Simulation summary

DD-r2SCAN run on low quartz (SiO2), F_i-Hf_Si complex, N↑ − N↓ equivalent to 1 μB at q = 0 and 0 μB at q = -1, higher-lying local minimum at q = 0 (remark: such values missed their lab check) finished: luminescence band width at 0 K for capture of an electron by the defect with charge 0 = 0.79 eV, emission bandwidth at 0 K for hole capture by a center of charge -1 = 0.64 eV
DFT-r2SCAN run on Mo(110), with half a layer of O in threefold hollows (2×1), one impact of a neutral 15 eV Ar atom, incident along the normal, on a line that passes 0.97 Å from Mo 0.1 Å below the top and 1.70 Å from Mo at the top, slab at 0 K, at the moment of the greatest force on the projectile (remark: not checked against measurements; one trajectory, not a mean) finished: potential energy relative to the slab at rest and the projectile at infinity = 9.95 eV
r2SCAN ΔSCF on r2SCAN+rVV10 geometries run on bixbyite-phase In2O3(111) after hydroxylation, with 3.4 OH/nm² in bridging positions, F atom (in F5Mo; bonded to Mo, and to In of the surface) of reacted MoF6 (split into F5MoO (with O from the slab, on In) and F (on In)), adsorbed at an areal density of 0.56/nm² (remark: not checked against measurements; other products may be lower) finished: F 1s BE shift (reference: F attached to Mo in MoF6 vapor) = -3.88 eV, initial-state component of the F 1s binding energy shift with respect to F bound to Mo in gaseous MoF6 = -3.01 eV, final-state effect on the F 1s core-electron binding energy shift from F bonded to Mo in gaseous MoF6 = -0.87 eV
r2SCAN ΔSCF on r2SCAN+rVV10 geometries run on clean Pt(111) surface, surface Pt atom (bonded to 9 Pt, and to Si of the adsorbate; 0.1 Å above the adsorbate-free surface's top heavy atom) beside reacted Si2H6 (split into 2 × SiH (on Pt) and 4 × H (on Pt)), adsorbed at an areal density of 0.94/nm² (remark: its lab check passed, but had no case like this; other products may be lower) finished: binding energy of the Pt 4f7/2 photoemission line (zero at the Fermi level, calibrated using one measured line) = 71.50 eV, Pt 4f7/2 core-level shift with respect to the substrate line = 0.43 eV, initial-state part of BE(Pt 4f7/2) − BE(substrate Pt 4f7/2) = 0.03 eV, Pt 4f7/2 final-state shift vs. the substrate line = 0.40 eV
PBEsol + Landauer transport run on Mn substituting for Al at the Σ7 (321)[-111] symmetric tilt grain boundary in CsCl-type NiAl, 3.26 solute atoms per nm² (remark: the same calculation in r2SCAN missed its lab check on pure metals' clean boundaries; the functionals differ widely on the added resistance; what a magnetic solute adds depends strongly on the functional; may not be converged) finished: solute contribution to the specific grain boundary resistance = 0.075 fΩ m², resistance-area product = 0.784 fΩ m², mean electron reflectance = 45.2 %, G/A (Landauer) = 0.5758 ×10¹⁵ S/m²
rev-vdW-DF2 run on SiH2Cl2 adsorbed on Ni-terminated δ-Ni2Si(100) (axes b < a < c) precovered with 5.7 CO per nm², 1.05 nm² cell (remark: the layer rearranges into a higher form than its reference, and a lower one may exist; an adsorbed state may be short-lived) finished: Bader charge on the adsorbate (net) = -0.05 e, adsorption-induced work function shift Δφ = 0.06 eV, highest harmonic wavenumber of the adsorbate = 1679 1/cm
rev-vdW-DF2//r2SCAN+rVV10 run on clean Au(111) surface after uptake of 20.6 F atoms/nm², removal of one surface atom as AuF3(g), surface unit cell of 0.87 nm² (remark: not checked against measurements; a rebuilt layer, which a real surface needn't reach; an upper bound) finished: energy required for removal at the least strongly held site found, any ligands being taken from the surface = 2.43 eV
HISS run on interstitial O near the Al2O3/Ga-terminated GaAs(001) interface, 6.2 Å into the amorphous Al2O3 from interface 1, the upper cation-terminated (001) face of GaAs against Al2O3, bonded to 1 Al + 1 O at charge 0, bonded to 3 Al at charge -2, Fermi level at the VBM of GaAs, against O2 molecules (remark: one site in one model; not checked against measurements) finished: ΔEf, charge state 0 = 0.50 eV